DFT results

PET-OMat-S (machine-learned potential) gives a neutral C-on-Ge antisite defect in a sheet of GeC (32-site supercell, μ_Ge at the Ge-rich limit) a defect formation enthalpy ΔHf of -0.35 eV. r2SCAN+rVV10 predicts that a neutral C-site vacancy in TiVCN (R3m) (28-atom simulation cell) has a density of states within about 0.4 eV of the Fermi energy of 0.467 states/eV per atom. PBEsol+D3 gives the (101̄0) face of wurtzite MgTe (P6₃mc) (4.0 Å thin film) a theoretical minimum vertical band gap of 2.911 eV. In experiments on bulk MgTe (β, wurtzite, P63mc), the band gap is 3.49 eV (direct). SevenNet-l3i5 (machine-learned potential) gives a neutral F interstitial defect in α-GaN (36-site supercell, μ_N at the N-rich limit) a defect formation enthalpy ΔHf of 0.16 eV.